Calculated properties

carbon on Si sites in the tetragonal MoSi₂(110) / Ta-terminated WC-type TaN(0001) coincidence interface, area per solute 0.71 nm², supercell with 4:9 surface cells, rotation angle 0.1°, in-plane strains in TaN of 2.8% and 2.5% by DFT-r2SCAN (remark: this method missed its lab check; an idealized interface, with no sites tried inside the TaN; the host has moments that may be an artifact; the conductor would break within itself first) => free-surface minus interface segregation energy per solute atom (Rice-Wang, negative = embrittling), with the solute on the MoSi₂ fracture surface 1.06 eV, ΔW_sep (solute on the MoSi₂ fracture surface) 0.24 J m-2
W substituting for Ru at the coincidence interface of RuAl(110) with Ti-terminated TiN(111), one solute atom per 1.64 nm², matched at 13:21 surface cells, rotated by 11.3°, TiN strained by 1.7% and -1.2% by RPBE (remark: the same calculation in r2SCAN missed its lab check; an idealized interface, with no sites tried inside the TiN; the conductor would break within itself first) => free-surface minus interface segregation energy per solute atom (Rice-Wang, negative = embrittling), with the solute on the RuAl fracture surface -0.95 eV
Pd segregated to the (213̄1) twin boundary of hcp Ru, A = 0.93 nm² per solute by DFT-PBEsol (remark: only its sign in r2SCAN was checked against measurements) => Rice-Wang embrittlement energy per solute atom, signed negative for embrittlers and positive for cohesion enhancers, solute at its lowest-energy site on either fracture surface -0.93 eV
Al substituting for Si at the coincidence interface of Si-terminated CoSi2(111) with β-Si3N4(0001), one solute atom per 0.49 nm², matched at 4:1 surface cells, rotated by 0°, Si3N4 strained by -1.2% and -1.2% by DFT-PBEsol (remark: the same calculation in r2SCAN missed its lab check; an idealized interface, with no sites tried inside the Si3N4; depends on the coverage, as the cell is narrow; the fracture surfaces are metastable; holds only for this coverage, as the guest rebuilds the face; includes a transfer of charge that parted faces wouldn't have) => free-surface minus interface segregation energy per solute atom (Rice-Wang, negative = embrittling), with the solute on the Si₃N₄ fracture surface 0.39 eV
sigma-5 (210)[001] symmetric tilt grain boundary in fcc Al with H impurity, A = 0.89 nm² per solute by DFT-PBEsol (remark: only its sign in r2SCAN was checked against measurements) => Rice-Wang embrittlement energy per solute atom, signed negative for embrittlers and positive for cohesion enhancers, solute at its lowest-energy site on either fracture surface -0.34 eV
V segregated at the Σ5 (310)[001] symmetric tilt grain boundary in bcc Mo, A = 0.78 nm² per solute by RPBE (remark: only its sign in r2SCAN was checked against measurements) => Rice-Wang embrittlement energy per solute atom, signed negative for embrittlers and positive for cohesion enhancers, solute at its lowest-energy site on either fracture surface -0.07 eV
copper substituted on an Si site at the coincidence interface of Pnma NiSi(010) with Ta-terminated TaN(0001) in the WC structure, area per solute 1.42 nm², supercell with 5:19 surface cells, rotation angle 7.4°, in-plane strains in TaN of 3.5% and -3% by DFT-PBEsol (remark: the same calculation in r2SCAN missed its lab check; an idealized interface, with no sites tried inside the TaN; the conductor would break within itself first) => free-surface minus interface segregation energy per solute atom (Rice-Wang, negative = embrittling), with the solute on the NiSi fracture surface -0.32 eV
germanium at the coincidence-lattice interface of ruthenium (0001) with the nitrogen-terminated (111) face of TiN, area per solute 1.01 nm², supercell with 16:13 surface cells, rotation angle 13.9°, in-plane strains in TiN of 0.3% and 0.3% by DFT-r2SCAN (remark: this method missed its lab check; an idealized interface, with no sites tried inside the TiN) => free-surface minus interface segregation energy per solute atom (Rice-Wang, negative = embrittling), with the solute on the TiN fracture surface -1.26 eV, ΔW_sep (solute on the TiN fracture surface) -0.20 J m-2
sigma-5 (310)[001] symmetric tilt grain boundary in fcc Cu with Na impurity, A = 0.81 nm² per solute by DFT-PBEsol (remark: only its sign in r2SCAN was checked against measurements) => free-surface minus interface segregation energy per solute atom (Rice-Wang, negative = embrittling), with the solute at its as-cleaved surface site -1.01 eV
substitutional Mg on the Co site at the coincidence-site interface of Si-terminated CoSi₂(111) and elemental Ru(0001), 0.86 nm² of interface per solute atom, supercell with 7:13 surface cells, rotation angle 5.2°, in-plane strains in Ru of 2% and 2% by DFT-PBEsol (remark: the same calculation in r2SCAN missed its lab check; an idealized interface, with no sites tried inside the Ru; the conductor would break within itself first) => free-surface minus interface segregation energy per solute atom (Rice-Wang, negative = embrittling), with the solute on the CoSi₂ fracture surface -0.31 eV
Ti-for-Si substitution at the Σ9 (221)[11̄0] symmetric tilt grain boundary in CaF2-structured CoSi₂, A = 1.27 nm² per solute by RPBE (remark: not checked against measurements) => Rice-Wang embrittlement energy per solute atom, signed negative for embrittlers and positive for cohesion enhancers, solute at its lowest-energy site on either fracture surface 0.93 eV
interstitial carbon at the coincidence interface of NiAl(110) and wurtzite AlN(0001̄) with N termination, area per solute 0.93 nm², supercell with 8:11 surface cells, rotation angle 12.4°, in-plane strains in AlN of 3.7% and -2.7% by DFT-PBEsol (remark: the same calculation in r2SCAN missed its lab check; an idealized interface, with no sites tried inside the AlN; the conductor would break within itself first) => free-surface minus interface segregation energy per solute atom (Rice-Wang, negative = embrittling), with the solute on the NiAl fracture surface 0.11 eV
Ta on an interfacial Si site (coincidence interface, Si-terminated CoSi₂(111) / N-terminated WC-type TaN(0001)), area per solute 0.86 nm², supercell with 7:12 surface cells, rotation angle 10.9°, in-plane strains in TaN of -2.2% and -2.2% by DFT-PBEsol (remark: the same calculation in r2SCAN missed its lab check; an idealized interface, with no sites tried inside the TaN; a lower structure may exist; the clean interface may be only metastable; the conductor would break within itself first; the fracture surfaces are metastable) => free-surface minus interface segregation energy per solute atom (Rice-Wang, negative = embrittling), with the solute on the TaN fracture surface -0.05 eV
S at the Ir(111)/TaN(0001) coincidence interface with N-terminated WC-type TaN, area per solute 1.02 nm², supercell with 16:13 surface cells, rotation angle 13.9°, in-plane strains in TaN of 2.7% and 2.7% by DFT-r2SCAN (remark: this method missed its lab check; an idealized interface, with no sites tried inside the TaN; the fracture surfaces are metastable; the host has moments that may be an artifact) => Rice-Wang embrittlement energy per solute atom, signed negative for embrittlers and positive for cohesion enhancers, solute ending up on the Ir fracture surface -2.48 eV, ΔW_sep (solute on the Ir fracture surface) -0.39 J m-2
Ti-segregated Rh(111)/wz-AlN(0001̄) coincidence interface, N-terminated, area per solute 0.75 nm², supercell with 4:3 surface cells, rotation angle 30°, in-plane strains in AlN of -0.1% and -0.1% by RPBE (remark: the same calculation in r2SCAN missed its lab check; an idealized interface, with no sites tried inside the AlN; includes a transfer of charge that parted faces wouldn't have) => free-surface minus interface segregation energy per solute atom (Rice-Wang, negative = embrittling), with the solute on the AlN fracture surface -2.18 eV
Al dopant at the coincidence-site-lattice interface between Ir(111) and two stacked graphene sheets, one solute per 0.83 nm² of interface, 13:16 surface-cell match, rotation angle 13.9°, graphene under -0.5% and -0.5% in-plane strain by rev-vdW-DF2 (remark: the same calculation in r2SCAN missed its lab check; an idealized interface, with no sites tried inside the graphene) => per-solute change in Griffith work of fracture with the solute retained on the graphene surface (Rice-Wang theory, negative if embrittling) 4.02 eV
WSi₂ (C11b) (211) twin boundary with Sn on Si sites, A = 0.85 nm² per solute by DFT-PBEsol (remark: not checked against measurements) => Rice-Wang embrittlement energy per solute atom, signed negative for embrittlers and positive for cohesion enhancers, solute at its lowest-energy site on either fracture surface -1.21 eV
S at the Cu(111)/W(110) coincidence interface, 1.11 nm² of interface per solute atom, supercell with 10:8 surface cells, rotation angle 5.3°, in-plane strains in W of -0.3% and -2.3% by RPBE (remark: the same calculation in r2SCAN missed its lab check; an idealized interface, with no sites tried inside the W; the conductor would break within itself first) => Rice-Wang embrittlement energy per solute atom, signed negative for embrittlers and positive for cohesion enhancers, solute ending up on the Cu fracture surface -1.38 eV
Mg at the Σ5 (310)[001] symmetric tilt grain boundary in fcc Ir, one solute atom per 0.94 nm² by DFT-r2SCAN (remark: only its sign was checked against measurements) => free-surface minus interface segregation energy per solute atom (Rice-Wang, negative = embrittling), with the solute at its as-cleaved surface site -0.10 eV, change in work of separation per unit area (solute left in its as-cleaved position) -0.02 J m-2
Ru at the Σ7 (321)[-111] symmetric tilt grain boundary in fcc Rh, one solute atom per 0.81 nm² by DFT-r2SCAN (remark: only its sign was checked against measurements; the host has moments that may be an artifact) => free-surface minus interface segregation energy per solute atom (Rice-Wang, negative = embrittling), with the solute at its as-cleaved surface site 0.43 eV, change in work of separation per unit area (solute left in its as-cleaved position) 0.08 J m-2
Re at the coincidence interface between Cu(111) and bcc Ta(110), 0.78 nm² of interface per solute atom, supercell with 14:10 surface cells, rotation angle 10.2°, in-plane strains in Ta of 3.1% and -2.7% by RPBE (remark: the same calculation in r2SCAN missed its lab check; an idealized interface, with no sites tried inside the Ta; the conductor would break within itself first) => Rice-Wang embrittlement energy per solute atom, signed negative for embrittlers and positive for cohesion enhancers, solute ending up on the Cu fracture surface 1.47 eV
Mg at the Rh(111)/β-Si₃N₄(0001) coincidence interface, area per solute 1.56 nm², supercell with 25:3 surface cells, rotation angle 30°, in-plane strains in Si₃N₄ of 2% and 2% by RPBE (remark: the same calculation in r2SCAN missed its lab check; an idealized interface, with no sites tried inside the Si3N4; the fracture surfaces are metastable; includes a transfer of charge that parted faces wouldn't have) => free-surface minus interface segregation energy per solute atom (Rice-Wang, negative = embrittling), with the solute on the Si₃N₄ fracture surface 0.22 eV
Mo substituting for Ru at the RuAl(110)/Ta-terminated WC-type TaN(0001) coincidence interface, area per solute 1.51 nm², supercell with 6:10 surface cells, rotation angle 24.7°, in-plane strains in TaN of 1.6% and -0.5% by DFT-PBEsol (remark: the same calculation in r2SCAN missed its lab check; an idealized interface, with no sites tried inside the TaN; the conductor would break within itself first) => free-surface minus interface segregation energy per solute atom (Rice-Wang, negative = embrittling), with the solute on the TaN fracture surface 0.70 eV
Pt at the coincidence interface between Ru(0001) and bcc Ta(110), 0.76 nm² of interface per solute atom, supercell with 6:5 surface cells, rotation angle 19.5°, in-plane strains in Ta of 0.2% and -1.8% by RPBE (remark: the same calculation in r2SCAN missed its lab check; an idealized interface, with no sites tried inside the Ta; the conductor would break within itself first) => Rice-Wang embrittlement energy per solute atom, signed negative for embrittlers and positive for cohesion enhancers, solute ending up on the Ta fracture surface -1.18 eV
Mo at the Rh(111)/TaN(0001) coincidence interface with N-terminated WC-type TaN, area per solute 1.00 nm², supercell with 16:13 surface cells, rotation angle 13.9°, in-plane strains in TaN of 1.5% and 1.5% by DFT-r2SCAN (remark: this method missed its lab check; an idealized interface, with no sites tried inside the TaN; the host has moments that may be an artifact; the fracture surfaces are metastable) => free-surface minus interface segregation energy per solute atom (Rice-Wang, negative = embrittling), with the solute on the TaN fracture surface 0.50 eV, ΔW_sep (solute on the TaN fracture surface) 0.08 J m-2
Cr at the coincidence interface of Mo(110) with Ta-terminated WC-type TaN(0001), one solute atom per 1.05 nm², matched at 15:14 surface cells, rotated by 0.4°, TaN strained by 1.4% and -0.7% by DFT-r2SCAN (remark: this method missed its lab check; an idealized interface, with no sites tried inside the TaN; the host has moments that may be an artifact) => Rice-Wang embrittlement energy per solute atom, signed negative for embrittlers and positive for cohesion enhancers, solute ending up on the Mo fracture surface -0.27 eV, ΔW_sep (solute on the Mo fracture surface) -0.04 J m-2
interstitial O at the (101) twin boundary in MnP-type NiSi, one solute atom per 1.01 nm² by RPBE (remark: not checked against measurements; the fracture surfaces are metastable) => free-surface minus interface segregation energy per solute atom (Rice-Wang, negative = embrittling), with the solute at its as-cleaved surface site -0.42 eV
Ta at the coincidence interface of Ir(111) with N-terminated TiN(111), one solute atom per 1.02 nm², matched at 16:13 surface cells, rotated by 13.9°, TiN strained by 0.8% and 0.8% by DFT-PBEsol (remark: the same calculation in r2SCAN missed its lab check; an idealized interface, with no sites tried inside the TiN) => free-surface minus interface segregation energy per solute atom (Rice-Wang, negative = embrittling), with the solute on the TiN fracture surface 1.32 eV
Ru at the coincidence boundary between W (001) and TiN (001), area per solute 0.80 nm², supercell with 8:9 surface cells, rotation angle 45°, in-plane strains in TiN of -0.2% and -0.2% by DFT-PBEsol (remark: the same calculation in r2SCAN missed its lab check; an idealized interface, with no sites tried inside the TiN) => free-surface minus interface segregation energy per solute atom (Rice-Wang, negative = embrittling), with the solute on the TiN fracture surface 4.06 eV
interstitial B at the coincidence interface of Si-terminated NiSi2(111) with Ta-terminated WC-type TaN(0001), one solute atom per 0.88 nm², matched at 7:12 surface cells, rotated by 10.9°, TaN strained by -1% and -1% by DFT-PBEsol (remark: the same calculation in r2SCAN missed its lab check; an idealized interface, with no sites tried inside the TaN; the fracture surfaces are metastable; the conductor would break within itself first; a host atom has crossed to the other face) => free-surface minus interface segregation energy per solute atom (Rice-Wang, negative = embrittling), with the solute on the NiSi₂ fracture surface 0.30 eV
Mg impurity at the Sigma 3 (112) symmetric tilt boundary about [11̄0] in bcc W, A = 0.74 nm² per solute by DFT-PBEsol (remark: only its sign in r2SCAN was checked against measurements) => Rice-Wang embrittlement energy per solute atom, signed negative for embrittlers and positive for cohesion enhancers, solute at its lowest-energy site on either fracture surface -2.15 eV
Cu substituting for Sc at the coincidence interface of Al3Sc(111) with Ta-terminated WC-type TaN(0001), one solute atom per 0.87 nm², matched at 1:4 surface cells, rotated by 0°, TaN strained by -1.6% and -1.6% by DFT-PBEsol (remark: the same calculation in r2SCAN missed its lab check; an idealized interface, with no sites tried inside the TaN; the conductor would break within itself first) => free-surface minus interface segregation energy per solute atom (Rice-Wang, negative = embrittling), with the solute on the TaN fracture surface 0.64 eV